Calculated properties

Bi2Li4NaCs (P3m1) / TASK / effective mass of electrons: 0.24 mₑ